formula & space group & case & theory & remark & result \\
\hline
β-Ga2O3 & C2/m & P on O's site, on the O site with 3 Ga neighbours at a mean 1.91 Å, net spin 0 μB at charge +3 and 1 μB at charge +2, in a metastable form at charge +3 & r2SCAN & it has rearranged away from the named sites; one charge is never the lowest (negative U) & total mass-weighted distortion ΔQ (+3/+2) 5.36 amu^½ Å; maximum displacement of any atom between the q = +3 and q = +2 geometries 0.58 Å \\
C_Si near the 4H-SiC(1$\bar{1}$00)/SiO$_2$ interface & - & 0.3 Å into the amorphous SiO2 from interface 1, at a site bonded to 1 C + 3 O, Fermi level at the VBM of 4H-SiC, against graphite and Si & HISS & one site in one model; not checked against measurements & formation energy (q = +2) 6.00 eV; formation energy (q = +1) 5.59 eV; formation energy (q = 0) 5.35 eV \\
the reaction IrF6* → IrF5* + F* on Ir(211) precovered with 7.3 CO per nm² & - & 1.09 nm² cell & r²SCAN+rVV10//rev-vdW-DF2 & the same calculation in rev-vdW-DF2 missed its lab check on clean surfaces' barriers; the layer has a lower arrangement that the search missed; the barrier may be too high, as the path starts above the reactants' lowest state; the layer rearranges into a higher form than its reference, and a lower one may exist; any barrier to entering the layer is left out & saddle-point energy with respect to the gaseous reactant -2.38 eV \\
interstitial H near the HfO$_2$/In-terminated InAs(001) interface & - & 1.8 Å into the InAs from interface 1, the upper cation-terminated (001) face of InAs against HfO2, bonded to 1 O at charge +1, bonded to 1 In at charge -1 & HSE06 & one site in one model & total spin magnetization in charge state -1 0.00 Bohr magnetons; d$_{min}$ of the H atom (bond to In, q = -1) 1.798 Å; atomic charge of H in the intrinsic atomic orbital basis, charge state -1 -0.21 e \\
wurtzite GaN & P63mc & F on N's site next to Fe on Ga's site, charge +1, spin 2, about Cs symmetry, nucleus: Ga with 4 N at 1.91 to 1.95 Å, 3.31 Å from the atom with the most spin & HSE06 & the isotropic part lacks core polarization & gallium-69 hyperfine parameter along the principal axis of weakest coupling 11.3 MHz; gallium-69 hyperfine parameter along the principal axis of second-strongest coupling 11.7 MHz; principal value of A(⁶⁹Ga) with the greatest magnitude 14.5 MHz \\
Ge (Fd-3m) with Pb on 0.781% of the Ge sites (3.4×10²⁰ cm⁻³) & - & periodic array of neutral dopants, at the undoped r2SCAN lattice, no spin-orbit coupling, conduction band edge taken at L & r2SCAN & not checked against measurements & conduction band velocity renormalization v/v$_{undoped}$ at the nominal Fermi level for one electron per dopant (corrected for Brillouin-zone folding) 1; fraction of spectral weight remaining in the unfolded conduction band at the one-electron-per-dopant filling level 99 %; Pb contribution to the conduction band at the energy reached by filling it with one electron per dopant 0.5 %; replaced-atom character of the undoped conduction band at the energy corresponding to a filling of one electron per dopant 0.8 % \\
self-trapped holes (a peroxide at charge +2) in amorphous Ga-Zn oxide (Ga:Zn = 1:5) & - & on atoms within a few Å of an O site at the top of the valence band, originally bonded to Zn at 1.90 Å, Zn at 1.98 Å, Zn at 1.98 Å, Zn at 2.01 Å, Fermi level at the conduction band minimum, against the perfect film & DD-PBE0 & a learned potential made the glass; not checked against measurements, and a related check on crystals missed; one site in one model & defect formation energy, q = +2 4.39 eV \\
the reaction (Cp)* → cyclo[CCHCHCHCH]* + H* on Co/Si-terminated CoSi(100) precovered with 15.4 Si per nm² & - & 1.17 nm² cell & harmonic transition-state theory on RPBE//rev-vdW-DF2 & the surface itself rearranges; the layer rearranges into a higher form than its reference, and a lower one may exist & lg(k$_{fwd}$/s⁻¹) at 200 °C -2.9; lg(k$_{fwd}$/s⁻¹) at 300 °C 0.1; lg(k$_{fwd}$/s⁻¹) at 400 °C 2.2; log10 of the reverse rate constant in s⁻¹ at 300 °C, per site at unit coverages 2.0 \\
ZrSiO4 & I41/amd & W on Si's site & HSE06 & - & r$_{min}$(W–O), charge state q = +2 1.74 Å; displacement of W from the lattice site in charge state +2 0.00 Å; r$_{min}$(W–O), charge state q = +1 1.80 Å; displacement of W from the lattice site in charge state +1 0.00 Å; r$_{min}$(W–O), charge state q = 0 1.84 Å; displacement of W from the lattice site in charge state 0 0.04 Å \\
TiN(111), with a full layer of NH in the places of the next N & - & surface N atom (bonded to 2 H and 3 Ti; donating 2 H bonds to O; 0.1 Å above the adsorbate-free surface's top heavy atom) beside reacted MeSO3H (split into CH3O3S (with no bond to the surface) and H (on N)), coverage 1.08 per nm² & r²SCAN+rVV10 & an idealized termination; other products may be lower & d(N–H) 1.03 Å; length of the shortest nitrogen–titanium bond 2.09 Å; max. N-Ti bond distance 2.20 Å; d$_{min}$(H···O) as H-bond donor 1.95 Å \\
a-In–Ga–Zn–O with cation ratio In:Ga:Zn = 1:3:6 & - & O atom (bonded to 4 Zn; 3.29 Å from the defect) at an O vacancy (charge 0; the missing O was bonded to 1 Ga and 3 Zn; nearest metals Zn at 1.7 Å, Zn at 1.7 Å, Zn at 1.9 Å, Ga at 2.1 Å and Ga at 3.3 Å) & LAK on r²SCAN geometries & such values missed their lab check; a learned potential made the glass & C_Q(¹⁷O) 3.26 MHz \\
bare (111) slab of bixbyite-phase In$_2$O$_3$ & - & Cl atom (in ClH2Si; bonded to Si) of reacted SiH2Cl2 (split into ClH2Si (on O) and Cl (on In)), coverage 0.56 per nm² & r²SCAN+rVV10 & other products may be lower & d(Cl–Si) 2.13 Å; Δz above the uppermost heavy atom of the adsorbate-free surface 1.5 Å \\
a shorted capacitor of polar (Pca21) ZrO2 (001) between Pt(111) electrodes & - & 8 cation planes thick, fcc Pt strained to fit the film, abrupt single-domain model, polarization counted from cubic fluorite & LDA on r²SCAN+rVV10 geometries & not checked against measurements; the electrode is strained by up to 5.3%; an electrode reconstructed & internal electric field along the film normal (positive along the polarization) 2.3 MV/cm \\
a-In–Ga–Zn–O with cation ratio In:Ga:Zn = 1:1:2 & - & Ga atom (bonded to 4 O; 2.70 Å from the defect) at an O vacancy (charge +2; the missing O was bonded to 1 Ga and 3 Zn; nearest metals Zn at 2.2 Å, Zn at 2.3 Å, Zn at 2.3 Å, Ga at 2.7 Å and Zn at 3.2 Å) & r2SCAN & not checked against measurements; a learned potential made the glass; without the cell's charged background, about 0.2 eV higher per unit of positive charge; with the core hole its sign may differ & initial-state gallium 1s core-electron binding energy minus its mean value in the film without defects 0.42 eV; initial-state ΔBE(Ga 1s) vs. the same atom without the defect 0.58 eV \\
the gas-phase abstraction SiCl(CH3)3 + Cl → SiCl(CH2)(CH3)2 + HCl & - & - & transition-state theory with Eckart tunneling on ωB97M-V//ωB97X-D3(BJ) & - & log10 of the bimolecular rate constant in cm³/(molecule·s) at 100 °C (high-pressure limit) -11.0; log10 of the bimolecular rate constant in cm³/(molecule·s) at 200 °C (high-pressure limit) -11.2; log10 of the bimolecular rate constant in cm³/(molecule·s) at 300 °C (high-pressure limit) -11.2; log10 of the bimolecular rate constant in cm³/(molecule·s) at 400 °C (high-pressure limit) -11.2 \\
a-In–Ga–Zn–O with cation ratio In:Ga:Zn = 3:2:1 & - & Ga atom (with a share of the trapped electrons; neighbours O at 1.84, 1.91 and 1.96 Å; nearest metal Ga at 2.54 Å; 3.81 Å from the defect) at an O vacancy holding one H (charge -1; as H on metal; the missing O was bonded to 2 In and 2 Ga; nearest metals Ga at 1.7 Å, Ga at 1.9 Å, In at 2.9 Å, In at 3.4 Å and In at 3.4 Å) & HSE06 on r²SCAN geometries & such values missed their lab check; a learned potential made the glass; it may ionize in a larger cell; metals trap two of the electrons, and in HSE06 such forms are almost never as stable as charge +1; includes a lasting rearrangement of the glass & nuclear quadrupole coupling constant C_Q of ⁷¹Ga 15.5 MHz; electric-field-gradient (EFG) asymmetry η 0.69 \\
HCOOH* dissociation into HCO* and OH* on Mo(110) with 7.1 preadsorbed CO per nm² & - & 1.12 nm² cell & harmonic transition-state theory on optB88-vdW//rev-vdW-DF2 & the same calculation in rev-vdW-DF2 missed its lab check on clean surfaces' barriers; the layer rearranges into a higher form than its reference, and a lower one may exist & log10 of the reverse rate constant in s⁻¹ at 300 °C, per site at unit coverages -0.8 \\
H/Si$_{0.5}$Ge$_{0.5}$(100)-(2×1) at a coverage of one H on each dimer atom & - & etch step (*Ge)(*Si)(*SiH)GeH + H2O(g) → (*Ge)(*SiH)GeH(OH) + *SiH (H2O breaking the Ge-Si back bond), at the Ge that starts bonded to H at 1.54, Si at 2.40, Si at 2.46 and Ge at 2.44 Å, whose 2.40 Å bond breaks, 1.22 nm² cell & HSE06-D3(BJ)//r²SCAN+rVV10 with a ωB97M-V cluster correction & not checked against measurements; one random arrangement of the alloy & energy change on adsorption of the intact reactant (negative if bound) -0.25 eV; ΔE (separated reactants → product) 0.63 eV \\
V_O with added N near the a-HfO$_2$/a-In$_2$O$_3$ interface & - & 2.4 Å into the amorphous In2O3 from interface 1 & HSE06 & one site in one model; a lower structure may be missing; includes a wider rearrangement of the stack; not checked against measurements & reaction energy of passivation with N$_2$ as the atomic reservoir, E$_F$ at midgap of amorphous In$_2$O$_3$ (negative if exothermic) 0.56 eV; passivation reaction energy with NH$_3$ as source and 3/2 H$_2$ as by-product, E$_F$ at mid-gap of amorphous In$_2$O$_3$ (negative if exothermic) 1.67 eV \\
H-terminated 4H-SiC(0001) (one H per top Si atom) after adsorption of 3.1 HCl per nm² & - & reaction HCl(g) → HCl(surface, split or whole), 0.98 nm² cell & rev-vdW-DF2//r²SCAN+rVV10 & r2SCAN+rVV10 missed its lab check on metals; a rebuilt layer, which a real surface needn't reach; on the hexagonally stacked one of this polytype's two terraces & average ΔE of reaction over the coverage range from zero to the present coverage -0.56 eV; incremental reaction energy, averaged from 2.0 per nm² up to this coverage -0.65 eV \\
amorphous Ga-Zn oxide (Ga:Zn = 5:1) & - & O atom (neighbours Ga at 1.84 Å (which has 4 O), Ga at 1.84 Å (4 O), Zn at 2.06 Å (4 O); 2.35 Å from the defect) at an O vacancy (charge +2; the missing O was bonded to 3 Ga and 1 Zn; nearest metals Zn at 2.3 Å, Ga at 2.4 Å, Ga at 2.5 Å, Ga at 2.6 Å and Ga at 3.2 Å) & r²SCAN ΔSCF & not checked against measurements; a learned potential made the glass; includes a lasting rearrangement of the glass; without the cell's charged background, about 0.2 eV higher per unit of positive charge & XPS chemical shift ΔE$_b$ of the O 1s level relative to its mean in the defect-free film 0.25 eV \\
reaction Ni(iPr-amd)* + H* → Ni* + HiPr-amd* on Ni/Si-terminated NiSi(010) (axes b < a < c) & - & HiPr-amd: N,N'-diisopropylacetamidine, iPr-amd: N,N'-diisopropylacetamidinate & harmonic transition-state theory on rev-vdW-DF2 & this method missed its lab check on barriers & log10 of the forward rate coefficient in s⁻¹ per surface site at 200 °C, for unit coverages of the reactants -1.5; log10 of the forward rate coefficient in s⁻¹ per surface site at 300 °C, for unit coverages of the reactants 1.1; log10 of the forward rate coefficient in s⁻¹ per surface site at 400 °C, for unit coverages of the reactants 2.9; log10 of the reverse rate constant in s⁻¹ at 300 °C, per site at unit coverages 5.5 \\
a-In–Ga–Zn–O with cation ratio In:Ga:Zn = 5:1:6 & - & O atom (neighbours In at 2.08 Å (which has 5 O), In at 2.17 Å (5 O), In at 2.18 Å (5 O), In at 2.32 Å (6 O)), defect-free, quenched sample 6, 1 eV broadening, energy scale calibrated to ZnO's measured peak & r²SCAN with half a core hole & such values missed their lab check; a learned potential made the glass & O K-edge onset energy (σ = 0.25 Mb) 531.11 eV; E$_{centroid}$ (O K-edge XAS, 528–548 eV) 538.58 eV; position of the 1st of 4 absorption peaks at the O K edge 532.6 eV; O K-edge XAS peak position (peak 2 of 4) 534.4 eV; photon energy at the 3rd of 4 O K-edge absorption maxima 541.3 eV; location of the 4th of 4 maxima in the O K-edge absorption cross-section 545.5 eV \\
ZnS & P6$_3$mc, No. 186 & wurtzite structure, in tension along [2-1-10], other stresses relaxed & r2SCAN & - & stiffness of the softest long-wavelength acoustic mode at a tensile strain of 22.5% 5.5 GPa \\